Simulation summary

## O3Sn2 (P21/c), -2.25% biaxial strain in the (001) plane
r2SCAN results
longest Sn bond length in the first coordination shell: 2.238 Å
lattice strain perpendicular to the (001) planes: 1.804 %

## Au2CoCuSn2 (Immm), +1.5% uniaxial strain along [100]
PBEsol results
remark: not the ground state
longest Sn bond length in the first coordination shell: 2.866 Å
mean ε_trans: -0.514 %

## orthorhombic SSn (Pnma), -1.5% biaxial strain in the (001) plane
r2SCAN results
longest Sn bond length in the first coordination shell: 2.650 Å
lattice strain perpendicular to the (001) planes: 2.227 %

## TiZrSnS6 (Cm), +1.6% biaxial strain in the (001) plane
r2SCAN+D3(BJ) results
longest Sn bond length in the first coordination shell: 2.637 Å
lattice strain perpendicular to the (001) planes: -0.965 %

## Li2Na2O4Sn (C2/m), +3% uniaxial strain along [100]
r2SCAN results
longest Sn bond length in the first coordination shell: 2.145 Å
mean ε_trans: -0.389 %

## HfMoS8Sn2 (C2/m), -0.75% biaxial strain in the (010) plane
r2SCAN results
longest Sn bond length in the first coordination shell: 2.608 Å
lattice strain perpendicular to the (010) planes: 0.506 %

## AlCu2Sn3 (Fmm2), -1.2% uniaxial strain along [010]
r2SCAN results
longest Sn bond length in the first coordination shell: 3.513 Å
mean ε_trans: 0.379 %

## Ca2SnSe2S (Imm2), +2.25% biaxial strain in the (001) plane
r2SCAN results
longest Sn bond length in the first coordination shell: 3.039 Å
lattice strain perpendicular to the (001) planes: -1.425 %